First-principles data

* Pt4TaHf [C2/m]: r2SCAN ε2^inter(0.5 eV) 12, ε2^inter(0.75 eV) 12, ε2^inter(1 eV) 14, ε2^inter(1.25 eV) 13, ε2^inter(1.5 eV) 10, ε2^inter(2 eV) 12